Computed values

HSE06 run on zinc blende InP in F-43m, vacancy–N complex (V_P–N_P), q = 0, S = 1/2, approximately C1 symmetry (remark: this charge is never the stable one) finished: integrated spin density summed over all In sites = 0.59 electrons, integrated spin density summed over all N sites = 0.09 electrons, integrated spin density summed over all P sites = 0.31 electrons
PBEsol on HSE06 geometries run on bixbyite In2O3 in Ia-3, Zn–Zn complex (Zn_In–Zn_In), net charge -1, electron spin 1/2, host In sites with 6 bonds to O averaging 2.18 Å and 6 averaging 2.19 Å, symmetry close to C1 (remark: this charge is never the stable one) finished: integrated spin density summed over all In sites = -0.01 electrons, integrated spin density summed over all O sites = 0.95 electrons, integrated spin density summed over all Zn sites = 0.06 electrons
HSE06 run on rutile SnO2 in P42/mnm, In on Sn's site next to In on Sn's site, charge -1, spin 1/2, about Cs symmetry finished: integrated spin density summed over all In sites = -0.01 electrons, integrated spin density summed over all O sites = 1.02 electrons, integrated spin density summed over all Sn sites = -0.01 electrons